DFT results

V7Tc7Ni3Al4B14 (Amm2), (113) surface, no spin | DFT-r2SCAN | surface energy 2.4 J/m²
Fe7Al (C2/m) | DFT-r2SCAN | largest atomic moment 2.70 μB | magnetisation 2.15 T | size of the spin polarisation at Fermi level 23 % | lead of parallel spins over the best other order 138 meV per magnetic atom
Sb₂SiTe₅ (P2/m, #10) | r2SCAN+rVV10 | volume 33 Å³ per atom
Sr₇Cu₄Tc₆O₂₁ (P2/c, #13) | r2SCAN+U | computed least direct gap 1.14 eV